Calculated properties

We ran r2SCAN on monoclinic Ni₂Pd₄Pt₃ [C2/m, no. 12] and found that its formation energy is -0.05 eV/atom.

When tetragonal Rb₂SnBr₅Cl [I4mm, no. 107] is calculated with r2SCAN+rVV10, the formation energy is -1.47 eV/atom.

When Ba2MnNpS5 [Cmc21] is calculated with r2SCAN+rVV10, the formation energy is -2.00 eV/atom.

When monoclinic Ca₂Ir₂In₃Ga [Cm, no. 8] is calculated with r2SCAN, the formation energy is -0.57 eV/atom.